Calculated properties

Ge3As4 (P-43m), neutral As vacancy, 28-atom cell, Ge-rich
functional: DFT (LDA)
defect formation energy: 1.65 eV

InGaS2(1 0 0) (Pmn2_1), 3.8 Å film
functional: HSEsol
E_vac − E_CBM: 4.31 eV

MnFe2Ni3(0 0 1) (P2/m), 6.1 Å film
functional: DFT (LDA)
electronic density of states near the Fermi level (within about 0.2 eV): 1.053 states/eV per atom
spin polarization near the Fermi level: -45.38 %
highest spin magnetic moment among all atomic sites: 3.196 Bohr magnetons

Ga2NAs (R3m), neutral Cu interstitial, 28-atom cell
functional: DFT (PBE)
electronic density of states near the Fermi level (within about 0.4 eV): 0.165 states/eV per atom

Sb2SSeTe (R3m), sheet, 3 layers
functional: PET-MAD-S 1.6+D3(BJ) (machine-learned potential)
cleaving energy: 0.42 J/m²

GeSi5(0 1 0) (Imm2), 11.6 Å film, hydrogen-capped
functional: HSEsol
ionization energy: 5.00 eV

Ba2ZrTiO6 (Fm-3m)
functional: DFT (PBEsol)
theoretical density: 6.261 g/cm³
mean nearest-neighbor separation: 2.170 Å
unit-cell edge length a: 8.147 Å
Ti–neighbour distance averaged over the 6 closest atoms: 1.977 Å
Zr–neighbour distance averaged over the 6 closest atoms: 2.096 Å

PtPdTe4 (P2/m), neutral vacant Te site (next to 2 Pd and 1 Pt), 24-atom cell
functional: DFT (PBE)
electronic density of states near the Fermi level (within about 0.4 eV): 0.451 states/eV per atom

W2MoN3 (Cm)
functional: PET-MAD-S 1.6 (machine-learned potential)
compression modulus: 321 GPa

ε-indium monoselenide
functional: PBE+D3(BJ)
ΔEf: -0.48 eV per atom
lab value: InSe (rhombohedral, R3m): formation enthalpy -118 kJ/mol, or -0.6115 eV/atom (298 K)

SnGeTe4, sheet
functional: PBE+SOC
workfunction: 5.01 eV

Li2AgP (P6_3/mmc)
functional: DFT (PBEsol)
electronic density of states near the Fermi level (within about 0.4 eV): 0.075 states/eV per atom